Computed values

1. IrZn (P-6m2, hexagonal): the bands' velocities (r2SCAN, with PBEsol's spin-orbit correction) plasma energy ħω_p calculated with r2SCAN, including any SOC shift 6.70 eV
2. defect chalcopyrite cadmium gallium telluride (I-4, tetragonal): r²SCAN r2SCAN electron-phonon coupling constant λ at a doping of 0.1 holes per atom 0.45, r2SCAN ωln for hole doping of 0.1 per atom 7.3 meV, Tc (anisotropic, r2SCAN, 0.1 holes/atom) 0.6 K, superconducting Tc at 0.1 holes/atom (r2SCAN) 0.6 K
3. PrPdGa (Pnma, orthorhombic): r²SCAN (remark: 4f levels left out) calculated Eg 0.00 eV
4. Y2HfN3 (P-3m1, trigonal): r²SCAN G 151 GPa, E 363 GPa
5. tetragonal strontium nickel molybdate: Boltzmann equation in r2SCAN+U proportion of κ_lat carried by intermode tunnelling at room temperature calculated with r2SCAN+U 16.54 %, average frequency-normalised phonon broadening at room temperature at the r2SCAN+U level 3.5 %
6. Ta2Ge (I4/mcm), (111) surface: r²SCAN surface energy γ 2.16 J m-2
7. UNi4Cu (F-43m, cubic): r²SCAN E_form -0.21 eV atom⁻¹
8. Bi2Si2O7 (C2/m): HSE total magnetic moment per atom 0.00 μB per atom